formula, symmetry, system, theory, remark, result, expt.
ordered In₀.₂Ga₀.₆Al₀.₂P, Imm2, "(100) facet, 7.8 Å film", MS0, -, electron affinity 4.1 eV, -
cubic cadmium(II) sulfide, F4̄3m, "W replacing Cd, 1 in 16", DFT (LDA), "doubtful: the moment doesn't fit the electron count, so bands are partly filled on this k-mesh", calculated largest energy gap near the Fermi level 0.992 eV; calculated energy separation between the highest filled and lowest empty states 0.000 eV, "undoped CdS (sphalerite, F-43m): band gap 2.42 eV (298 K)"
Ba₄PI₅, C2/m, "(100) facet, 10.1 Å film", MGGAC, -, electron affinity 2.6 eV, -
LaAg₅, P6/mmm, "Pt replacing Ag (6-fold site), 1 in 30", DFT-PBEsol, doubtful, substitution energy E_sub -1.0 eV, -